Calculated properties

Compound & Space group & Method & Result \\
\hline
rhombohedral BaSc$_{3}$(BO$_{3}$)$_{4}$ & R32, no. 155 & r2SCAN & barycentre of the filled part of the Ba 5p band referenced to the valence band edge E$_{v}$ -9.86 eV; barycentre of the filled part of the Sc 3d band referenced to the valence band edge E$_{v}$ -3.05 eV; barycentre of the filled part of the B 2p band referenced to the valence band edge E$_{v}$ -4.20 eV \\
monoclinic PuKCl6 & #12 & r2SCAN+rVV10 & barycentre of the filled part of the K 3p band referenced to the valence band edge E$_{v}$ -11.87 eV; barycentre of the filled part of the Pu 5f band referenced to the valence band edge E$_{v}$ -1.44 eV \\